DFT results

Calculations on Ba6Mn5O16 in Cmce with r²SCAN+rVV10 yield a maximum local moment m_max of 2.38 Bohr magnetons, a μ_0M_s of 0.00 T and an energy change from FM to the most stable non-FM ordering of -80 meV per magnetic atom.

Calculations on Ni3(PO4)2 in Cmce with r²SCAN+U (remark: the magnetic order is undecided) yield a maximum local moment m_max of 1.72 Bohr magnetons, a μ_0M_s of 0.19 T and an energy change from FM to the most stable non-FM ordering of -3 meV per magnetic atom.

Calculations on Fe7Ni5 in P4/mmm with r²SCAN yield a maximum local moment m_max of 2.95 Bohr magnetons, a μ_0M_s of 1.98 T, a magnitude of the spin polarisation P at the Fermi energy of 58 % and an energy change from FM to the most stable non-FM ordering of 20 meV per magnetic atom.

Calculations on GaIrO4 in Cmmm with r²SCAN yield a maximum local moment m_max of 0.70 Bohr magnetons, a μ_0M_s of 0.00 T, a magnitude of the spin polarisation P at the Fermi energy of 0.00 % and an energy change from FM to the most stable non-FM ordering of -68 meV per magnetic atom.

Calculations on AgV2Se4 in P3m1 with r²SCAN+rVV10 yield a maximum local moment m_max of 1.18 Bohr magnetons, a μ_0M_s of 0.00 T, a magnitude of the spin polarisation P at the Fermi energy of 0.00 % and an energy change from FM to the most stable non-FM ordering of -80 meV per magnetic atom.

With r²SCAN+U, we obtain for Na3Cu2FeO6 in C2/m a maximum local moment m_max of 4.01 Bohr magnetons, a μ_0M_s of 0.00 T and an energy change from FM to the most stable non-FM ordering of -2 meV per magnetic atom.

Calculations on Mg7MnTa16O48 in Fmmm with HSE06 (remark: the magnetic order is undecided) yield a maximum local moment m_max of 4.19 Bohr magnetons and a μ_0M_s of 0.07 T.

Calculations on Mg2Mn3O8 in P63mc with HSE06 (remark: the magnetic order is undecided) yield a maximum local moment m_max of 2.59 Bohr magnetons and a μ_0M_s of 0.80 T.